Computed values

Si-for-C substitution in the near-interface region of the SiO2/4H-SiC(1-100) stack, 0.2 Å into the amorphous SiO2 from interface 2, at a site bonded to 1 O + 3 Si by HSE (remark: one site in one model; its depth differs with its charge; this method missed its lab check; includes rebonding) -> E_opt(+2 → +1) above E_V of 4H-SiC 1.46 eV, reorganisation energy released in charge state +1 after vertical charge transition from +2 1.35 eV, 1D configuration coordinate offset ΔQ, charge states +2/+1 6.1 amu^½ Å